* amorphous In-Zn mixed oxide with a molar In-to-Zn ratio of 2:1, H atom (neighbours In at 1.92 Å (which has 5 O), In at 1.95 Å (4 O); nearest O at 2.67 and 2.70 Å) at an O vacancy holding one H (charge -1; as H on metal; the missing O was bonded to 3 In; nearest metals In at 1.7 Å, In at 1.9 Å, In at 2.2 Å, In at 3.3 Å and In at 3.7 Å): HSE06 on r²SCAN geometries (remark: such values missed their lab check, which had only other elements; a learned potential made the glass; it may ionize in a larger cell; metals trap two of the electrons, and in HSE06 such forms are almost never as stable as charge +1) NQCC C_Q for ²H -0.033 MHz, asymmetry η_Q of the quadrupole coupling tensor 0.88
* amorphous In-Ga mixed oxide with a molar In-to-Ga ratio of 1:5, H atom (of a hydroxyl; nearest O at 0.996 and 1.62 Å; its O has Ga at 1.92 Å (which has 4 O), In at 2.24 Å (5 O)) at interstitial H (charge -1; as a hydroxyl; nearest metals Ga at 2.6 Å, In at 2.7 Å, Ga at 2.8 Å, Ga at 2.9 Å and Ga at 3.2 Å): HSE06 on r²SCAN geometries (remark: such values missed their lab check, which had only other elements; a learned potential made the glass; metals trap two of the electrons, and in HSE06 such forms are almost never as stable as charge +1; includes a lasting rearrangement of the glass) NQCC C_Q for ²H 0.201 MHz, asymmetry η_Q of the quadrupole coupling tensor 0.10